crystal & system & method & remark & result \\
\hline
clean gold (111) surface & ordered monolayer of the phosphonic acid C12H27O3P (R-PO(OH)2 → RPO3H* + ½ H2, R = dodecyl) & rev-vdW-DF2 & not checked against measurements; without the herringbone reconstruction; a small difference, which magnifies errors & reaction energy per additional molecule as coverage goes from 3.43 to 3.92 nm⁻² (negative if favourable) -1.2 eV; reaction energy per additional molecule as coverage goes from 3.92 to 4.58 nm⁻² (negative if favourable) -1.7 eV \\
clean tungsten (110) surface & ordered monolayer of the phosphonic acid C11H25O4P (R-PO(OH)2 → RPO3H* + ½ H2, R = 11-hydroxyundecyl) & BEEF-vdW on rev-vdW-DF2 geometries & not checked against measurements; a small difference, which magnifies errors & reaction energy per additional molecule as coverage goes from 3.54 to 4.04 nm⁻² (negative if favourable) -2.6 eV; reaction energy per additional molecule as coverage goes from 4.04 to 4.72 nm⁻² (negative if favourable) -3.5 eV \\